Simulation summary

Task: estimate the r2SCAN+rVV10 with HSE06 band edges result for Ba vacancy in Ba4TiSb4 (space group P42/nmc).
Answer: ZPL position for electron capture by a center of charge +2 0.70 eV, Franck-Condon shift dFC for capture of an electron by a center of charge +2 0.34 eV, average phonon energy ⟨ħω⟩ for electron trapping at a defect of charge +2 11 meV, lower-bound estimate of the Huang–Rhys parameter S for electron trapping in charge state +2 32.0, classical barrier height Eb for radiationless electron capture at defect charge +2 0.09 eV and photoluminescence peak energy for radiative recombination of a conduction-band electron with the defect in charge state +2 0.35 eV